We ran HSE on S on O's site in alpha-Al2O3 [R-3c] (charge +1, spin 1/2, about C2 symmetry, nucleus: O with 4 Al at 1.87 to 2.07 Å, 2.69 Å from the atom with the most spin, mean of 2 alike) (remark: this charge is never the stable one) and found that its isotropic ¹⁷O HFCC is -25.6 MHz, its ¹⁷O anisotropic hfi parameter (A∥ − a)/2 is -14.0 MHz, its CQ(¹⁷O) is 2.16 MHz, its EFG asymmetry parameter η is 0.75, its Voronoi atomic spin population ρ is 0.084 electrons and its s-orbital spin population in the atom's PAW sphere is 0.004 electrons.
When La on Hf's site next to Zr on Hf's site in monoclinic HfO2 [P21/c] (charge +2, spin 3/2, about C1 symmetry, nucleus: O with 1 Zr at 2.10 Å, 2 Hf at 2.10 to 2.24 Å and 1 O at 2.31 Å, 8.02 Å from the atom with the most spin) is calculated with DD-PBE0 on HSE06 geometries, the isotropic ¹⁷O HFCC is -16.8 MHz, the ¹⁷O anisotropic hfi parameter (A∥ − a)/2 is -22.6 MHz, the CQ(¹⁷O) is -6.95 MHz and the Voronoi atomic spin population ρ is 0.425 electrons.